beta-Ga2O3 [C2/m], Mg migration by the vacancy mechanism, path: the lowest for long-range travel along one line, on Ga's site, paired with a vacancy of Ga, charge -4 | DFT (PBEsol) (remark: the pair may not be bound; a rival form or path lies close; not checked against measurements) | migration volume ΔV_m = ∂E_m/∂P -3.9 Å³ | biaxial strain sensitivity of the activation energy for migration, (001) plane, tension positive 54 meV/% | strain derivative of the migration barrier for uniaxial stress along [100] (tensile strain positive) 94 meV/%
gas-phase dissociative electron attachment e⁻ + W(NtBu)(NMe2)2 → W(NtBu)(NMe2) + NMe2⁻ | r²SCAN-D4//ωB97X-D3(BJ) (remark: not checked against measurements; a ground state's spin is unsure) | thermodynamic threshold energy at 0 K 3.43 eV
HF2⁻ attack on a Ge(SiH3)(OH)2-SiH3 cluster representing SiGe with Ge–Si bond rupture in aqueous medium, 4 extra explicit H2O, [etchant] = 1 M, direct route, no adduct | ωB97M-V/C-PCM//B3LYP-D4 (remark: this method missed its lab check; ωB97M-V's barriers for Ge and SiGe are far above those from measured etch rates) | effective activation Gibbs energy at 25 °C (maximum rise above the lowest preceding minimum, reactants included) 133.1 kJ/mol | log₁₀(k_TST/s⁻¹) per bond (25 °C, [etchant] = 1 M) -10.5
(Al_Hf, V_O) defect pair at the 180° domain wall parallel to (010) in the polar orthorhombic Pca2₁ phase of HfO2, with tetragonal displacements inverted across the wall and no slip of the polar layers, giving local Pbca order, defect associate of charge +1 occupying (0, 0, 0) and (0.25, -0.25, 0.25) in reduced coordinates of the nonpolar parent, 3-fold coordinated oxygen site, 53 Å² of wall per associate | r²SCAN+rVV10 (remark: not checked against measurements; uncorrected for its images' field, which can attract the wall) | E_b to the domain wall (positive if attractive) -0.003 eV | magnitude of ΔE between the domains on either side of the wall 0.330 eV
Hf1 O4 Zr1 [P21, No. 4], W in an interstitial position (W_{i}), chemically ordered alloy | DD-RSH-CAM (remark: this charge state isn't settled) | minimum W–O interatomic distance in charge state +6 1.80 angstrom | minimum W–O interatomic distance in charge state +5 1.85 angstrom | minimum W–O interatomic distance in charge state +4 1.92 angstrom | minimum W–O interatomic distance in charge state +2 2.03 angstrom | minimum W–O interatomic distance in charge state +1 2.07 angstrom | minimum W–O interatomic distance in charge state 0 2.08 angstrom
the aqueous cleavage of the Si-Ge bond of Si(GeH3)2F-GeH3 (a cluster model of SiGe) by F⁻, 3 further explicit waters, etchant at 1 mol/L, associative path | PBE0-D3(BJ)/SMD//B3LYP-D4 (remark: this method missed its lab check; the change with temperature is unreliable; ωB97M-V's barriers for Ge and SiGe are far above those from measured etch rates) | log₁₀(k_TST/s⁻¹) per bond (80 °C, [etchant] = 1 M) 1.9
amorphous In-Ga-Zn oxide (In:Ga:Zn = 3:1:2), In atom (neighbours O at 2.05, 2.15, 2.21 and 2.50 Å; H at 1.78 Å; nearest metal Zn at 3.31 Å; 1.78 Å from the defect) at an O vacancy holding one H (charge +1; as H on metal; the missing O was bonded to 2 In and 1 Ga; nearest metals In at 2.0 Å, In at 2.4 Å, Ga at 2.4 Å, Ga at 3.2 Å and Zn at 3.5 Å) | r²SCAN ΔSCF (remark: not checked against measurements; a learned potential made the glass; without the cell's charged background, about 0.2 eV higher per unit of positive charge) | In 3d core-level binding energy shift relative to the In average in the defect-free film 0.15 eV
polar orthorhombic (Pca21) ZrO2 with Ge on 12.5% of the cation sites, with the dopants filling adjacent cation planes in turn, normal to the polar phase's a axis, stress-free, Zr28Ge4O64 cell, uniform polarization reversal with oxygen crossing the cation planes, through Pbcm | DFT-LDA (remark: the same calculation in r2SCAN+rVV10 missed its lab check; real films switch at far lower fields) | intrinsic coercive field from max. dE/dP along the path, forward switching 14.3 MV/cm | backward-switching intrinsic E_c, from the steepest gradient of the energy–polarization path 14.0 MV/cm
Ta(HN(CH3)2)(N(CH3)2)4N adsorbed on N-terminated ε-TaN(10-11) | RPBE//rev-vdW-DF2 (remark: the same calculation in rev-vdW-DF2 missed its lab check; some starts fell apart, so it may be short-lived) | formation energy relative to Ta(s), CH4(g), NH3(g) and H2(g) 11.03 eV
P21/c monoclinic phase of HfO2 with Cr dopants at 6.25% of cation sites and charge-neutralizing O vacancies at 1.56% of sites, relaxed lattice parameters and positions (zero stress), one Hf30Cr2O63 SQS, no configurational averaging | r²SCAN+rVV10 | mean Born charge of chromium 3.37 e | mean Born charge of hafnium 5.12 e | mean Born charge of oxygen -2.55 e
splitting of CHOH* into co-products CH* and OH* on the (211) face of iridium | r²SCAN+rVV10//rev-vdW-DF2 (remark: not checked against measurements) | reaction energy with each species adsorbed separately -0.84 eV
MoO2Cl adsorbed on Si-terminated Mo5Si3(110) | rev-vdW-DF2 (remark: this method missed its lab check on binding energies) | harmonic-oscillator adsorption free energy at 10 Pa, 200 °C -2.57 eV | harmonic-oscillator adsorption free energy at 10 Pa, 300 °C -2.26 eV | harmonic-oscillator adsorption free energy at 10 Pa, 400 °C -1.95 eV